Simulation summary

## CuAgAl$_{2}$S$_{2}$Se$_{2}$ [#1]
PBEsol results
formation energy from the elements: -0.68 eV/atom

## ScNiCu [#63]
HSE06 results
remark: doubtful: it includes the strain energy of another functional's geometry
formation energy from the elements: -0.36 eV/atom

## B$_{2}$AsSb [#160]
LDA results
formation energy from the elements: 0.24 eV/atom

## CsK2Rb2F5 [C2/m]
PET-MAD-S 1.6+D3(BJ) (machine-learned potential) results
formation energy from the elements: -2.96 eV/atom

## WPtAl [#129]
PET-OMat-S (machine-learned potential) results
formation energy from the elements: -0.31 eV/atom

## CdScSe$_{2}$ [#166]
SCAN results
formation energy from the elements: -1.17 eV/atom

## K$_{2}$Ag$_{2}$TiS$_{4}$ [#21]
HSE06 results
formation energy from the elements: -1.11 eV/atom

## Mg2Hg3Te5 [I-4m2]
PBEsol results
formation energy from the elements: -0.41 eV/atom

## RhAl$_{6}$Ge$_{2}$ [#189]
HSE06 results
remark: doubtful: it includes the strain energy of another functional's geometry
formation energy from the elements: -0.33 eV/atom

## Ca$_{2}$NiP [#38]
LAK results
remark: doubtful: it includes the strain energy of another functional's geometry
formation energy from the elements: -0.66 eV/atom

## LuIn$_{2}$S$_{4}$ [#74]
HSE06 results
formation energy from the elements: -1.13 eV/atom

## ordered Cs$_{0.5}$Rb$_{1.5}$TlInTe$_{2}$ [#6]
LDA results
formation energy from the elements: -0.59 eV/atom

## ZnBi$_{2}$ZrO$_{6}$ [#146]
SevenNet-0 (machine-learned potential) results
formation energy from the elements: -1.88 eV/atom

## Ag$_{2}$CdGeSe$_{3}$Te [#8]
PBEsol results
formation energy from the elements: -0.21 eV/atom

## Sn$_{2}$TaSe$_{4}$Te$_{2}$ [#12]
HSE06+D3(BJ) results
formation energy from the elements: -0.41 eV/atom

## BaBi2S3O3 [Cm]
r²SCAN+D3(BJ) results
remark: doubtful: it includes the strain energy of another functional's geometry
formation energy from the elements: -1.04 eV/atom